free-standing ZrO2 slab (parent phase: tetragonal P42/nmc, orientation: (101), cation layers: 5), Miller indices referred to a 3.6 × 3.6 × 5.2 Å cell, 4 HF adsorbed per 45 Å² surface cell on each side | one-shot HSE06 on r2SCAN+rVV10 orbitals and geometries (remark: not checked against measurements; sensitive to the arrangement of H; the k-mesh can miss a band edge) | ionisation energy (mean of both faces): 8.21 eV | electron affinity (mean of both faces): 2.20 eV | calculated band gap (counting any surface states): 6.0 eV